DFT results

crystal; space group; theory; result
Zn7Se5Te2; No. 160; PBEsol; "elastic tensor component C13 35.35 GPa; elastic tensor component C33 110.0 GPa; elastic tensor component C44 23.46 GPa; Poisson's ratio (Hill) 0.303; polycrystalline longitudinal elastic wave velocity vl 4.174 km s⁻¹; S-wave velocity of the polycrystalline material 2.220 km s⁻¹"
Al2CO (aluminum monoxycarbide); No. 115; PBEsol; "elastic tensor component C13 123.2 GPa; elastic tensor component C33 159.1 GPa; elastic tensor component C44 133.9 GPa; Poisson's ratio (Hill) 0.252; polycrystalline longitudinal elastic wave velocity vl 9.529 km s⁻¹; S-wave velocity of the polycrystalline material 5.487 km s⁻¹"
Zn4SSe2Te; No. 115; PBEsol; "elastic tensor component C13 50.94 GPa; elastic tensor component C33 84.12 GPa; elastic tensor component C44 37.91 GPa; Poisson's ratio (Hill) 0.305; polycrystalline longitudinal elastic wave velocity vl 4.384 km s⁻¹; S-wave velocity of the polycrystalline material 2.324 km s⁻¹"
LaPt2Al; No. 166; PBEsol; "elastic tensor component C13 84.36 GPa; elastic tensor component C33 134.1 GPa; elastic tensor component C44 30.64 GPa; intraband plasma frequency ωp (isotropic average) 5.074 eV; free-carrier plasma energy in the ab plane 5.485 eV; Drude plasma frequency for light polarized along c 4.133 eV"
La3LuS6; P3m1; PBEsol; "elastic tensor component C13 54.91 GPa; elastic tensor component C33 61.07 GPa; elastic tensor component C44 42.41 GPa; Poisson's ratio (Hill) 0.367; polycrystalline longitudinal elastic wave velocity vl 4.111 km s⁻¹; S-wave velocity of the polycrystalline material 1.884 km s⁻¹"
W2RuNi; P4/mmm; HSE06; "elastic tensor component C13 217.2 GPa; elastic tensor component C33 494.5 GPa; elastic tensor component C44 182.2 GPa; Poisson's ratio (Hill) 0.303"
Ba5Sb2OTe; No. 123; PBEsol; "elastic tensor component C13 18.49 GPa; elastic tensor component C33 63.55 GPa; elastic tensor component C44 14.34 GPa; Poisson's ratio (Hill) 0.266; polycrystalline longitudinal elastic wave velocity vl 3.401 km s⁻¹; S-wave velocity of the polycrystalline material 1.920 km s⁻¹"
CoNi8; I4/mmm; PBEsol; "elastic tensor component C13 186.5 GPa; elastic tensor component C33 326.6 GPa; elastic tensor component C44 159.0 GPa; maximum atom-resolved spin moment 1.808 μ_B; Poisson's ratio (Hill) 0.289; polycrystalline longitudinal elastic wave velocity vl 6.410 km s⁻¹"
MnCo; P-6m2; r²SCAN; "elastic tensor component C13 166.9 GPa; elastic tensor component C33 581.9 GPa; elastic tensor component C44 152.5 GPa; Poisson's ratio (Hill) 0.289; polycrystalline longitudinal elastic wave velocity vl 7.317 km s⁻¹; S-wave velocity of the polycrystalline material 3.988 km s⁻¹"
MgHg2ZnTe4; P-4m2; PBEsol; "elastic tensor component C13 35.89 GPa; elastic tensor component C33 54.06 GPa; elastic tensor component C44 19.87 GPa; Poisson's ratio (Hill) 0.342; polycrystalline longitudinal elastic wave velocity vl 3.118 km s⁻¹; S-wave velocity of the polycrystalline material 1.529 km s⁻¹"
Sn3Ge2SiN8; R3m; HSE06; "elastic tensor component C13 107.6 GPa; elastic tensor component C33 500.3 GPa; elastic tensor component C44 139.2 GPa; Poisson's ratio (Hill) 0.228; Vickers hardness predicted by an empirical model 23.35 GPa; polycrystalline longitudinal elastic wave velocity vl 7.995 km s⁻¹"
InAlWO6; P-31c; PBEsol; "elastic tensor component C13 111.8 GPa; elastic tensor component C33 221.5 GPa; elastic tensor component C44 72.82 GPa; Poisson's ratio (Hill) 0.297; polycrystalline longitudinal elastic wave velocity vl 6.362 km s⁻¹; S-wave velocity of the polycrystalline material 3.420 km s⁻¹"
NaSnGaF6; No. 149; PBEsol; "elastic tensor component C13 46.31 GPa; elastic tensor component C33 66.49 GPa; elastic tensor component C44 29.19 GPa; Poisson's ratio (Hill) 0.357; polycrystalline longitudinal elastic wave velocity vl 4.494 km s⁻¹; S-wave velocity of the polycrystalline material 2.119 km s⁻¹"
InAl3P2Sb2; R3m; optB88-vdW; "elastic tensor component C13 29.75 GPa; elastic tensor component C33 116.4 GPa; elastic tensor component C44 27.50 GPa; Poisson's ratio (Hill) 0.265; Vickers hardness predicted by an empirical model 4.815 GPa; polycrystalline longitudinal elastic wave velocity vl 5.096 km s⁻¹"
SrLi2S2; P-3m1; rev-vdW-DF2; "elastic tensor component C13 26.69 GPa; elastic tensor component C33 93.21 GPa; elastic tensor component C44 36.30 GPa; Poisson's ratio (Hill) 0.207; polycrystalline longitudinal elastic wave velocity vl 5.728 km s⁻¹; S-wave velocity of the polycrystalline material 3.481 km s⁻¹"
Mg2AlSn; I4/mmm; PBEsol; "elastic tensor component C13 40.50 GPa; elastic tensor component C33 85.14 GPa; elastic tensor component C44 19.12 GPa; intraband plasma frequency ωp (isotropic average) 8.954 eV; free-carrier plasma energy in the ab plane 9.402 eV; Drude plasma frequency for light polarized along c 7.983 eV"